First-principles data

When CoMn3Te4 (C2/m) is calculated with r2SCAN (remark: doubtful: it includes the strain energy of another functional's geometry), the ΔEf is -0.35 eV atom⁻¹.
We ran GW (G0W0 from LDA) on ordered W0.5Mo0.5S1.5Se0.5 (P3m1) (remark: doubtful) and found that its theoretical minimum direct band gap is 2.045 eV.
We ran PBEsol on BaSr2Ti3O9 (P-3m1) (+0.75% biaxial strain in the (0001) plane) and found that its cell length a is 5.590 Å, its lattice parameter c is 6.759 Å, its crystallographic density Dx is 5.449 g/cm^3, its mean nearest-neighbour distance is 2.125 Å, its shortest bond length from O to its first coordination sphere is 1.965 Å and its longest center-to-vertex distance in the O coordination polyhedron is 1.973 Å.
When α-Li3AlH6 (+3% uniaxial strain along [0001]) is calculated with PBEsol, the lowest zone-centre optic mode frequency (negative when imaginary) is 184.9 cm⁻¹, the mean high-frequency relative permittivity is 3.965, the directionally averaged long-wavelength refractive index is 1.991 and the ne − no is -0.033.
We ran SevenNet-0 (machine-learned potential) on ordered SrTi0.5Hf0.5O3 (P4/mmm) and found that its ΔEf is -3.28 eV atom⁻¹.
We ran HSE06@PBE on an atomically thin sheet of ordered InTa0.5Nb0.5P2I2 and found that its theoretical minimum direct band gap is 0.840 eV.
When PbGe (F-43m) is calculated with LDA, the mean atomic volume is 29.3 Å3/atom.
We ran PBEsol on ordered NbW0.75Mo0.25 (Pm) (-4.5% biaxial strain in the (001) plane) and found that its electronic DOS in a window of about ±0.2 eV centered on the Fermi energy is 0.561 states/eV per atom.